At the r²SCAN level, the neutral point defect Rb_{i} in NiRb2Br4Cl2 (I4/mmm, #139) (36-atom cell, from the pure elements) (remark: doubtful: a missing or small moment may come from starting with too little spin, or none) shows an energy of formation of -2.11 eV.